Computed values

compound  space group  case  method  remark  result
C15NSi16  Cm, #8  (010) face  DFT-r2SCAN  -  surface energy 2.5 J/m2
Mo3N3Ti  Pm-3m, #221  -  a learned potential, on a structure that the potential relaxed and DFT didn't  -  volume by a learned potential, on a structure that it relaxed and DFT didn't 10.65 Å³ per atom; formation energy by a learned potential, on a structure that it relaxed and DFT didn't -0.724 eV per atom; energy above rivals by a learned potential, on a structure that it relaxed and DFT didn't 50 meV per atom
GaAl3Te4  P3m1  -  r2SCAN+rVV10  -  computed band gap 1.0 eV
As2MnO4  P4_2/mbc, #135  -  r2SCAN+U  -  volume 15 Å³/atom
Ag3In2Mn  P-3m1, #164  (01-12) face  DFT-r2SCAN  -  work function 4.3 eV
Ir3Ni2Pt3  P4/nmm, #129  -  DFT-r2SCAN  -  bulk modulus 282 GPa
CsCe6O12  P-3m1  -  DFT-r2SCAN  the magnetic order is undecided  magnetic moment 0.1 μB/atom
Bi2HfNa2O10Ti2  P2_1/c, #14  -  DFT-HSE06  -  computed band gap 3.9 eV
BeNaP  P6_3/mmc, #194  -  r2SCAN+rVV10  -  formation energy -0.6 eV/atom
wurtzite-stannite CZSiS  -  Cu-site Ni  the study of a defect in HSE06 (with r2SCAN's lattice and size correction)  -  defect's donor level by HSE06, below the conduction-band bottom 2.32 eV; defect's acceptor level by HSE06, above the valence-band top 2.48 eV; defect's deepest level by HSE06, from the nearer band edge 0.40 eV
NbRh3Pd2  P-3m1  -  DFT-r2SCAN  -  bulk modulus 235 GPa
Cu2LiNbS4  P3_1, #144  (11-20) face  DFT-r2SCAN  -  surface energy 0.5 J/m2
Ba4P2S  Cc, #9  (20-1) face  r2SCAN+rVV10  -  surface energy 0.7 J/m2
Cd8Cu16Se8Sn7TcTe24  Cm, #8  -  r2SCAN+rVV10  -  density 6.06 g/cm³; energy above competing phases 55 meV/atom; cohesive energy 3.21 eV/atom
Al3LaTe6  I422, #97  (110) face  DFT-r2SCAN  -  surface energy 0.3 J/m2
CaSnTe2  Cmcm, #63  (010) face  r2SCAN+rVV10  -  ionization potential 4.2 eV
Li2NaNbO12Si4  C2, #5  -  DFT-r2SCAN  -  volume 11 Å³/atom
MgO8TeZn4  P4_32_12, #96  Zn-site Li  the study of a defect (r2SCAN, against HSE06's band edges, with one trapped carrier's self-interaction removed)  -  dopant's formation energy in mid-gap 0.85 eV
B2C2La  P4/mbm, #127  -  DFT-PBEsol  -  shear modulus 122 GPa; Young's modulus 296 GPa
Sc6Hf15C19  P-3  -  DFT-r2SCAN  -  formation energy -0.9 eV/atom
Mo4SiB4  P-4m2  (001) surface  DFT-r2SCAN  -  adsorption energy of O by r2SCAN -0.30 eV
Rb4Tl2PbHg8CdS16  P1  -  r2SCAN+rVV10  -  density 5.68 g/cm³; energy above competing phases 74 meV/atom; cohesive energy 2.61 eV/atom
GaN3Y4  P6_3/mmc, #194  -  DFT-HSE06  -  computed band gap 0.0 eV
Cu2La2O7Sr  I4/mmm, #139  -  DFT-r2SCAN  the crystal is unstable  energy to give off O2 1.32 eV per molecule